crystal	symmetry	case	functional	remark	result
Hf3VSe6Te2	No. 6	sheet, thickness 1 layer	DFT-r2SCAN	-	E_vac − E_F 5.62 eV
Mg2Au4Sn	C2/m	Ag substituting for Au (next to 8 Au and 6 Mg), 1 in 24	DFT-PBEsol	doubtful	DOS within ~0.4 eV of E_F 0.306 states/eV per atom
chromium(II) bromide (CrBr2)	No. 136	(001) face, 7.5 Å thick film	r2SCAN+rVV10	-	ionization potential 5.37 eV
Ta5In	No. 12	-	DFT-r2SCAN	-	DOS within ~0.4 eV of E_F 0.794 states/eV per atom
(11-20)-oriented In2Al3P3Sb2 surface	No. 160	8.3 Å thick film	HISS	doubtful: it includes the strain energy of another functional's geometry	surface energy σ 0.57 J m⁻²
AgAl	Pmmn	(001) surface, 18.9 Å film	TM	doubtful: it includes the strain energy of another functional's geometry	surface energy σ 1.80 J m⁻²
Nb4Co5Sb5	No. 82	neutral Sb antisite on the Co site (7-fold site), 28-atom supercell	TM	doubtful: the moment doesn't fit the electron count, so bands are partly filled on this k-mesh	net spin magnetization integrated over the cell 0.859 μB; largest local magnetic moment (spin contribution) 0.179 μB
ZrSn4S2Se8	No. 156	neutral Se antisite on the Sn site (site 1 of 4), 45-atom supercell, referenced to the pure elements	DFT (LDA)	doubtful: it includes the strain energy of another functional's geometry	defect formation energy 1.57 eV
Pt13Ag3	No. 187	Pt-site Au (next to 2 Ag and 10 Pt), 1-in-26 replacement	PET-OMat-S (machine-learned potential)	-	substitutional energy 0.13 eV
Ni3PtPd3Al	C2/c	-	SevenNet-l3i5 (machine-learned potential)	-	cell volume per atom 13.7 Å³ per atom
HfCl2Br2	No. 13	-	rev-vdW-DF2	-	incompressibility 13 GPa
(110)-oriented Ta2WMo surface	No. 99	4.5 Å thick film	DFT-PBEsol	-	theoretical bandgap 0.00 eV